| Formula | Space group | Case | Theory | Remark | Result |
|---|---|---|---|---|---|
| carbon | Fd-3m | vanadium at a substitutional site, lowest-energy configuration for each charge state | HSE06 | - | defect relaxation volume for q = 0 10.8 Å^3; min. slope of formation energy vs. (001) biaxial tensile strain across orientational variants of the defect, charge 0 -585 meV/%; max. slope of formation energy vs. (001) biaxial tensile strain across orientational variants of the defect, charge 0 -501 meV/%; minimum ∂E_form/∂ε over orientations, uniaxial tension along [110] with lateral relaxation, charge state 0 -290 meV/%; dE_f/dε for uniaxial stress ∥ [110] (ε > 0 in tension, q = 0, max. over orientations) -248 meV/% |
| monoclinic hafnia | P2₁/c | complex of substitutional Al on the Hf site and substitutional N on the O site (AlHf–NO), lowest-energy configuration for each charge state | DD-r2SCAN | not checked against measurements | relaxation volume for q = +3, E_F at the VBM -0.5 Å^3; Ω_rel for q = +3 with E_F at the conduction-band minimum 3.3 Å^3 |
| wurtzite GaN | P63mc | N on Ga's site, in its lowest form at each charge | DD-r2SCAN | not checked against measurements | relaxation volume for q = +1, E_F at the VBM -7.7 Å^3; Ω_rel for q = +1 with E_F at the conduction-band minimum -1.7 Å^3; slope of defect formation energy vs. (001) biaxial tensile strain, charge state +1, Fermi level at VBM 306 meV/%; strain derivative of the defect formation energy under uniaxial tension along [100], charge state +1, Fermi level at the VBM 103 meV/% |
| θ-Al2O3 | C2/m | Si on Al's site next to a vacancy of O, in its lowest form at each charge | DD-r2SCAN | not checked against measurements | relaxation volume for q = +1, E_F at the VBM -3.2 Å^3; Ω_rel for q = +1 with E_F at the conduction-band minimum 4.1 Å^3; slope of defect formation energy vs. (001) biaxial tensile strain, charge state +1, Fermi level at VBM 70 meV/%; strain derivative of the defect formation energy under uniaxial tension along [100], charge state +1, Fermi level at the VBM -56 meV/% |
| beta-silicon nitride | - | complex of substitutional P on the Si site and H in an interstitial position (P_Si–Hᵢ), lowest-energy configuration for each charge state | HSE06 | the pair may not be bound; not checked against measurements | relaxation volume for q = +2, E_F at the VBM -0.6 Å^3; Ω_rel for q = +2 with E_F at the conduction-band minimum 3.8 Å^3; slope of defect formation energy vs. (001) biaxial tensile strain, charge state +2, Fermi level at VBM -23 meV/%; strain derivative of the defect formation energy for uniaxial stress along [100] (tensile strain positive), charge state +2, E_F at the VBM, minimum over defect orientations -18 meV/%; upper limit over orientations of the formation energy vs. tensile strain slope, uniaxial stress along [100], charge +2, Fermi energy at the valence band edge 1 meV/% |
| titanium disilicide | Cmcm | substitutional W on the Si site (WSi), 4c silicon site, first neighbor another silicon atom 2.51 Å away | r2SCAN | - | relaxation volume V_rel calculated with a supercell of 216 lattice sites 7.5 Å^3; distance from the point-defect atom to the closest silicon atom 2.54 Å; off-centre displacement of the W defect atom from its site 0.30 Å; Bader charge of the W defect atom -0.16 e |
| ordered Hf₀.₅Zr₀.₅O₂ | Pc | substitutional La on the Hf site (LaHf), chemically ordered alloy, most stable configuration at every charge state | HSE06 | not checked against measurements | relaxation volume for q = -1, E_F at the VBM 14.5 Å^3; Ω_rel for q = -1 with E_F at the conduction-band minimum 12.7 Å^3; slope of defect formation energy vs. (001) biaxial tensile strain, charge state -1, Fermi level at VBM -261 meV/%; strain derivative of the defect formation energy under uniaxial tension along [100], charge state -1, Fermi level at the VBM -55 meV/% |
| 4H-silicon carbide | - | B in an interstitial position (Bᵢ), lowest-energy configuration for each charge state | r2SCAN | not checked against measurements | relaxation volume for q = +2, E_F at the VBM 3.1 Å^3; Ω_rel for q = +2 with E_F at the conduction-band minimum 3.8 Å^3; slope of defect formation energy vs. (001) biaxial tensile strain, charge state +2, Fermi level at VBM -68 meV/%; strain derivative of the defect formation energy under uniaxial tension along [100], charge state +2, Fermi level at the VBM -27 meV/% |
| anatase titanium dioxide | - | Li in an interstitial position (Liᵢ), in the energetically most favorable arrangement on its migration route | r2SCAN | not checked against measurements | relaxation volume for q = +1, E_F at the VBM 3.0 Å^3; Ω_rel for q = +1 with E_F at the conduction-band minimum 2.5 Å^3 |
| 2H-aluminum nitride | - | complex of substitutional Si on the Al site and substitutional Si on the Al site (SiAl–SiAl), lowest-energy configuration for each charge state | HSE06 | the pair may not be bound; not checked against measurements | relaxation volume for q = +2, E_F at the VBM -6.2 Å^3; Ω_rel for q = +2 with E_F at the conduction-band minimum 7.8 Å^3; slope of defect formation energy vs. (001) biaxial tensile strain, charge state +2, Fermi level at VBM 330 meV/%; strain derivative of the defect formation energy for uniaxial stress along [100] (tensile strain positive), charge state +2, E_F at the VBM, minimum over defect orientations 117 meV/%; upper limit over orientations of the formation energy vs. tensile strain slope, uniaxial stress along [100], charge +2, Fermi energy at the valence band edge 118 meV/% |
| diamond cubic Si | Fd-3m | interstitial Ti, in the lowest form on its migration path | r2SCAN | this method missed its lab check | defect relaxation volume for q = 0 5.5 Å^3 |
| Ni | Fm-3m | Cu on Ni's site next to a vacancy of Ni, in the lowest form on its migration path | PBEsol | a rival form or path lies close; the same calculation in RPBE missed its lab check | relaxation volume -2.9 Å^3 |
| zinc-blende SiGe | F-43m | B on Si's site next to Sb on Si's site, an ordered alloy, in its lowest form at each charge | DD-r2SCAN | not checked against measurements | defect relaxation volume for q = 0 -4.3 Å^3; min. slope of formation energy vs. (001) biaxial tensile strain across orientational variants of the defect, charge 0 26 meV/%; max. slope of formation energy vs. (001) biaxial tensile strain across orientational variants of the defect, charge 0 32 meV/%; minimum ∂E_form/∂ε over orientations, uniaxial tension along [110] with lateral relaxation, charge state 0 9 meV/%; dE_f/dε for uniaxial stress ∥ [110] (ε > 0 in tension, q = 0, max. over orientations) 16 meV/% |
| IGZO | P2/m | complex of substitutional W on the In site and an In monovacancy (WIn–VIn), cation-ordered cell, minimum-energy defect configuration for every charge state | DD-r2SCAN | not checked against measurements | defect relaxation volume for q = 0 0.1 Å^3; formation energy sensitivity to equibiaxial tensile strain in the (001) plane for the defect with charge 0, ∂E_form/∂ε 192 meV/%; ∂E_form/∂ε for [100] uniaxial loading with free lateral relaxation, tensile strain positive, charge 0 47 meV/% |
| α-quartz silica | - | Au in an interstitial position (Auᵢ), lowest-energy configuration for each charge state | DD-r2SCAN | not checked against measurements | relaxation volume for q = +1, E_F at the VBM 23.1 Å^3; Ω_rel for q = +1 with E_F at the conduction-band minimum 43.8 Å^3; slope of defect formation energy vs. (001) biaxial tensile strain, charge state +1, Fermi level at VBM -106 meV/%; strain derivative of the defect formation energy for uniaxial stress along [100] (tensile strain positive), charge state +1, E_F at the VBM, minimum over defect orientations -57 meV/%; upper limit over orientations of the formation energy vs. tensile strain slope, uniaxial stress along [100], charge +1, Fermi energy at the valence band edge -21 meV/% |
| rock-salt magnesium oxide | - | complex of substitutional Li on the Mg site and a Mg monovacancy (LiMg–VMg), lowest-energy configuration for each charge state | DD-r2SCAN | the pair may not be bound; not checked against measurements | relaxation volume for q = -2, E_F at the VBM 4.8 Å^3; Ω_rel for q = -2 with E_F at the conduction-band minimum -16.0 Å^3 |